Calculated properties

DFT-HSE06 predicts that C14H40Si6 [P-1, #2] has a calculated least direct gap of 6.06 eV and a calculated band gap with spin-orbit coupling of 6.06 eV. r²SCAN+rVV10 predicts that SrPdBi [P-6m2] has a states at Fermi level with spin-orbit coupling of 0.38 per eV per atom. DFT-r2SCAN predicts that Y4Mg5Ag [C2/m, #12] has an elastic constant (C46) of -11.2 GPa. DFT-r2SCAN gives Y4NiIr3 [Pmmm, #47] an interband ε2 (0.5 eV) of 90, an interband ε2 (0.75 eV) of 55, an interband ε2 (1 eV) of 35, an interband ε2 (1.25 eV) of 24, an interband ε2 (1.5 eV) of 17 and an interband ε2 (2 eV) of 9.9.